IrAl (CsCl type) fault set up as an APB on (1 2 1) with shift vector 1/2[1 -1 1] and ending at a shift close to [0.34 -0.32 0.29] | r2SCAN (remark: not checked against measurements; it slid to another displacement vector as it relaxed) | antiphase boundary energy: 1.132 J/m²
antiphase boundary on (0 1 1) with displacement vector 1/2[1 0 0] in fluorite PtAl2 | RPBE (remark: not checked against measurements) | antiphase boundary energy: 0.449 J/m²
CsCl-type ScAl 1/2[1 -1 1](1 1 0) antiphase boundary | PBEsol (remark: not checked against measurements) | antiphase boundary energy: 0.408 J/m²
CsCl-type NiAl 1/2[1 -1 1](1 2 1) antiphase boundary | RPBE (remark: not checked against measurements) | antiphase boundary energy: 0.716 J/m²
a fault with a vector of about [0.44 -0.38 0.5], which began as the Al-rich antiphase boundary on (2 1 0) with displacement vector 1/2[1 -1 1] in CsCl-type RhAl | PBEsol (remark: not checked against measurements; it slid to another displacement vector as it relaxed) | antiphase boundary energy (at the chemical potential of elemental Al): 0.684 J/m²
RuAl (CsCl type) fault set up as an APB on (1 1 0) with shift vector 1/2[1 -1 1] and ending at a shift close to [0.63 -0.63 0.5] | RPBE (remark: not checked against measurements; it slid to another displacement vector as it relaxed) | antiphase boundary energy: 0.559 J/m²
antiphase boundary on (0 1 1) with displacement vector 1/2[1 0 0] in fluorite NiSi2 | RPBE (remark: not checked against measurements) | antiphase boundary energy: 0.867 J/m²
Li-rich antiphase boundary on (1 0 1) with displacement vector 1/2[1 -1 0] in L12 Al3Li | r2SCAN (remark: not checked against measurements) | antiphase boundary energy (at the chemical potential of elemental Al): 0.138 J/m²
Si-rich antiphase boundary on (0 0 1) with displacement vector 1/3[0 0 -1] in C11b WSi2 | PBEsol (remark: not checked against measurements) | antiphase boundary energy (at the chemical potential of elemental Si): 2.095 J/m²
antiphase boundary on (0 1 1) with displacement vector 1/2[1 0 0] in fluorite AuAl2 | PBEsol (remark: not checked against measurements) | antiphase boundary energy: 0.603 J/m²
Lu-rich antiphase boundary on (1 0 0) with displacement vector 1/2[1 -1 0] in L12 Al3Lu | r2SCAN (remark: not checked against measurements) | antiphase boundary energy (at the chemical potential of elemental Al): 1.080 J/m²
Sc-rich antiphase boundary on (1 0 1) with displacement vector 1/2[1 -1 0] in L12 Al3Sc | r2SCAN (remark: not checked against measurements) | antiphase boundary energy (at the chemical potential of elemental Al): 0.901 J/m²